Calculated properties

Al4 Co1 La1 in Pmma by r2SCAN -> modulus of rigidity 65 GPa, elastic modulus 156 GPa